[transition-state theory on rev-vdW-DF2//r²SCAN+rVV10] bare ruthenium(0001), reaction HfCp(NMe2)3 → C11H22HfN3* + H* (by C-H scission; HfCp(NMe2)3 = (cyclopentadienyl)tris(dimethylamido)hafnium) at a full inhibitor layer of acetic acid (bound by AcOH → C2H3O2* + ½ H2; 7.6 per nm²), less one molecule per cell,, cell footprint 1.57 nm², gas pressure set to 10 Pa (remark: not checked against measurements; a product has no bond to the surface, and might desorb; assumes that the H is carried off; with estimated vibrations): log10(r_net / s⁻¹) per site at 150 °C, competing reactions neglected = -17.5, log10(r_net / s⁻¹) per site at 250 °C, competing reactions neglected = -15.5, log10(r_net / s⁻¹) per site at 350 °C, competing reactions neglected = -14.1